First-principles data

- ordered Sc0.625In0.25Al0.125N (space group C222, #21), neutral scandium vacancy (V_Sc) (site 1 of 4), periodic cell with 48 atoms: HSE (remark: doubtful: the run may have ended in a false, metastable or unconverged electronic or spin state) calculated widest gap near the Fermi level 2.352 eV, calculated gap between filled and empty levels 0.000 eV, net spin moment of the cell 0.250 μB, largest spin moment on one atom 0.128 μB
- berndtite (SnS2) (space group P-3m1, #164), nickel incorporated on the tin sublattice (Ni_Sn), sublattice concentration 1/9: DD-r2SCANH calculated widest gap near the Fermi level 1.875 eV, calculated gap between filled and empty levels 1.875 eV; vs experiment: SnS2 (P-3m1): band gap = 2.2 eV (n-type)